DFT results

Q: What does a collision-limit estimate on ωB97M-V//PBE0-D3(BJ) give for the gas-phase reaction Zr(NEtMe)(OMe)3 → Zr(NEtMe)(OMe)2 + OMe (remark: not checked against measurements)?
A: The common logarithm of an upper bound on the high-pressure-limit rate constant in s⁻¹ at 200 °C is -32.1, the common logarithm of an upper bound on the high-pressure-limit rate constant in s⁻¹ at 300 °C is -23.1 and the common logarithm of an upper bound on the high-pressure-limit rate constant in s⁻¹ at 400 °C is -16.7.